First-principles data

With PBEsol+DMFT, we obtain for KRhCl$_{6}$ (R$\bar{3}$) a calculated band gap of 0.00 eV.
With HSE06 hybrid DFT, we obtain for infinite-layer nickelate GdNiO$_{2}$ an electronic density of states near the Fermi level (within about 0.2 eV) of 0.077 states/eV per atom, a spin polarization near the Fermi level of 83.21 %, a Hill-averaged shear modulus G$_{H}$ of 71.14 GPa, an isotropic Young's modulus in the Voigt–Reuss–Hill (VRH) scheme of 186.2 GPa, a C11 of 353.7 GPa and a C12 of 146.4 GPa.
With LAK, we obtain for Cu$_{4}$Ga$_{3}$Sn$_{3}$ (P3m1) (remark: doubtful) an electronic density of states near the Fermi level (within about 0.2 eV) of 0.250 states/eV per atom.
Calculations on La$_{2}$Pt$_{2}$Pd$_{4}$B (I4/mmm) ((001) in-plane biaxial strain of -2%) with PET-MAD-S 1.6 (machine-learned potential) yield an energy difference ΔE with respect to the unstrained lattice of 8.118 meV per atom and an average in-plane normal stress (+ tensile, − compressive) of -3.825 GPa.
Calculations on Ag6SO6 (R-3) with EV93 (remark: doubtful: the gap is so narrow that the bands may be inverted) yield a direction-averaged hole mass m$_{h}$ (harmonic mean) of 1.680 m₀.
Calculations on BaNi2Ge (P63/mmc) with PBEsol+SOC yield an electronic density of states near the Fermi level (within about 0.2 eV) of 0.812 states/eV per atom.
Calculations on Ca3FeRuO8 (R3m) with AM05+U yield an electronic density of states near the Fermi level (within about 0.4 eV) of 0.357 states/eV per atom, a spin polarization near the Fermi level of 32.47 % and a highest spin magnetic moment among all atomic sites of 3.808 μB.
With rev-vdW-DF2, we obtain for CuSnZn$_{2}$O$_{4}$ (Imm2) (P = 8 GPa) a first-shell O bond distance (max.) of 2.178 Å and a change in cell volume of -21.86 %.
Calculations on WCo$_{7}$ (Fm$\bar{3}$m) with r2SCAN meta-GGA yield a ΔE$_{f}$ of 0.15 eV atom⁻¹.
With MEAM (force field), we obtain for L12 FePd3 (Pm-3m) (-1.6% uniaxial strain along [110]) an atomic volume of 14.2 Å³/atom.
With r2SCAN meta-GGA, we obtain for BeCu$_{4}$S$_{5}$ (R3m) an electronic density of states near the Fermi level (within about 0.2 eV) of 0.635 states/eV per atom.
With SevenNet-0 (machine-learned potential), we obtain for VCu$_{8}$ (I4/mmm) (+4.5% uniaxial deformation along [001]) (remark: not the ground state) an atomic volume of 12.1 Å³/atom.
With PBEsol+D3(BJ), we obtain for C26H12Cl4GaSe14 (P21/m) (on the lattice of C26H12Cl4GaS14) an electronic density of states near the Fermi level (within about 0.4 eV) of 0.051 states/eV per atom.
Calculations on Sn$_{4}$P$_{5}$ (C2/m) with DFT (PBEsol) yield an electronic density of states near the Fermi level (within about 0.2 eV) of 0.435 states/eV per atom, a Hill-averaged shear modulus G$_{H}$ of 23.86 GPa, an isotropic Young's modulus in the Voigt–Reuss–Hill (VRH) scheme of 60.54 GPa, a polycrystalline Poisson's ratio ν (Hill average) of 0.268, a longitudinal sound velocity v$_{l}$ (polycrystalline) of 3.731 km/s and a transverse elastic wave velocity in the polycrystal of 2.099 km/s.
With r2SCAN meta-GGA, we obtain for dipotassium carbonate (K$_{2}$CO$_{3}$) (P2$_{1}$/m) (at the lattice parameters of Ag$_{2}$CO$_{3}$) (remark: doubtful) a direction-averaged hole mass m$_{h}$ (harmonic mean) of 2.917 m₀.
Calculations on Fe$_{3}$Co$_{4}$ (R3) with r2SCAN meta-GGA yield a density of 8.487 g/cm^3, an average nearest-neighbor distance of 2.465 Å, an a-axis length of 6.632 Å, a c-axis lattice parameter of 6.215 Å and a mean Co-site bond distance (CN = 12) of 2.511 Å.
Calculations on KNbS$_{3}$ (Amm2) with HSE06 hybrid DFT yield a calculated lowest direct band-gap energy E$_{dir}$ of 1.675 eV.
Calculations on CsGaCl3 (Pm-3m) (started as P1) with DFT (PBEsol) yield an atomic volume of 26.4 Å³/atom.
With HSE06 hybrid DFT, we obtain for Mg$_{2}$AgCl$_{5}$ (Cmcm) a calculated band gap of 4.56 eV.
Calculations on NiIrCu$_{6}$ (P4/mmm) with SOGGA yield a calculated band gap of 0.00 eV.
With HSE06 hybrid DFT, we obtain for inverse perovskite Ca$_{3}$SnO ((110) in-plane biaxial strain of +1.5%, no out-of-plane cell relaxation) a calculated band gap of 0.45 eV.
With DFT (PBEsol), we obtain for Al$_{3}$AuO$_{6}$ (P$\bar{1}$) a ΔE$_{f}$ of -2.30 eV atom⁻¹.
Calculations on ZrRuSi (Pnma) (-2.4% uniaxial deformation along [001]) with BEEF-vdW yield an electronic density of states near the Fermi level (within about 0.4 eV) of 0.501 states/eV per atom.
With RPA@r²SCAN, we obtain for PdAuAl$_{2}$ (Fm$\bar{3}$m) a ΔE$_{f}$ of -0.57 eV atom⁻¹.
With PET-OMAD-S (machine-learned potential), we obtain for V$_{4}$Mo$_{3}$Ru$_{2}$ (P$\bar{3}$m1) (remark: without LO-TO splitting) a highest optical phonon frequency at Γ of 261 cm^-1.
Calculations on Hf$_{4}$Pt$_{4}$Zn$_{3}$Cd (P$\bar{1}$) ((010) in-plane biaxial strain of -1.2%) with DFT (PBEsol) yield an atomic volume of 16.9 Å³/atom.
Calculations on RuNiCo4 (C2/m) with DFT (PBEsol) yield a ΔE$_{f}$ of 0.42 eV atom⁻¹.
Calculations on TaMoCo$_{5}$Ni (P4/mmm) with r²SCAN+SOC yield a net magnetization of 0.23 μB per atom.
Calculations on chalcopyrite silver thiogallate with vdW-DF-C09 yield a direction-averaged hole mass m$_{h}$ (harmonic mean) of 0.377 m₀.
Calculations on In$_{2}$Cu$_{2}$BiSb (P$\bar{4}$m2) (P = 4 GPa) with r2SCAN meta-GGA yield an atomic volume of 21.8 Å³/atom.
Calculations on PbCdF4 (P4/mmm) with SevenNet-0 (machine-learned potential) (remark: without LO-TO splitting) yield a highest optical phonon frequency at Γ of 353 cm^-1.
With HSE06 hybrid DFT, we obtain for BaSrZr$_{3}$O$_{8}$ (Cm) a density of 5.026 g/cm^3, an average nearest-neighbor distance of 2.142 Å, an a-axis length of 12.16 Å, a cell length b of 6.595 Å, a c-axis lattice parameter of 5.519 Å and a β angle of the conventional unit cell of 110.6 degrees.